Calculated properties

HSE06 hybrid DFT predicts that an O vacancy in the interfacial region between an amorphous Al2O3 film and the ZnO(11-20) substrate (0.6 Å into ZnO from interface 2, local environment 1 Al + 3 Zn) (remark: one site in one model; a metastable level; this method missed its lab check; includes rebonding) has a vertical level above valence band of ZnO (charge +1 to 0) of 3.07 eV, a relaxation energy after the vertical transition (charge +1 to 0) of 0.78 eV, a vertical level above valence band of ZnO (charge 0 to +1) of 1.11 eV, a relaxation energy after the vertical transition (charge 0 to +1) of 1.19 eV and a mass-weighted displacement ΔQ between the charge states (+1/0) of 5.4 amu^½ Å.